DFT results

* fcc Al(111)/N/fcc Al(111) junction with 8 N atoms per nm², from bottom to top, no twist between close-packed directions, aligned leads: r2SCAN meta-GGA (remark: an idealized interface) minimum N-Al distance 1.84 Å